Computed values

Pb4O2SBr2 (C2/m) | DFT-LDA | electron effective mass: 0.28 electron masses
MgGaAlS3Se (P1) | mTASK | electron effective mass: 0.69 electron masses
BiSbSe3, 2D form | PBEsol+D3 | electron effective mass: 0.11 electron masses
Cd6Zn6S9Te2Se (P31m) | rev-vdW-DF2 | electron effective mass: 0.11 electron masses